According to PBEsol, platinum at the vanadium position in spinel ZnV₂O₄ (1 in every 8 substituted) (remark: not the ground state) has a density of states within about 0.4 eV of the Fermi level of 0.611 states/eV per atom, a spin polarisation near the Fermi level of 59.23 %, a net spin moment of the cell of 13.39 μB and a largest spin moment on one atom of 1.556 μB.

At the vdW-DF2 level, nickel at the manganese position (site 1 of 2) in Mn₃Co₄Si in I4/mmm (1 in every 12 substituted) shows a density of states within about 0.4 eV of the Fermi level of 0.705 states/eV per atom, a spin polarisation near the Fermi level of 48.33 %, a net spin moment of the cell of 49.1 μB and a largest spin moment on one atom of 2.805 μB.